Computed values

compound	system	method	remark	O K-edge XANES onset energy at σ = 0.25 Mb [eV]	spectral centroid Ec of the oxygen K-edge absorption in the range 528 to 548 eV [eV]	1st peak energy in O K-XANES (of 3 peaks) [eV]	energy position of oxygen K-edge XANES peak 2 of 3 [eV]	O K-edge absorption peak energy (3rd of 3 peaks) [eV]
amorphous InGaZnO4 with a low mass density of 5.24 g cm⁻³	O atom (neighbours Ga at 1.82 Å (which has 4 O), In at 2.15 Å (6 O), In at 2.18 Å (5 O)), undefected host, quenched structure no. 4, broadening width 1 eV, energies corrected to reproduce the experimental peak in ZnO	LAK with a full core hole on r2SCAN geometries	such values missed their lab check; a learned potential made the glass	531.87	538.53	533.8	536.8	544.3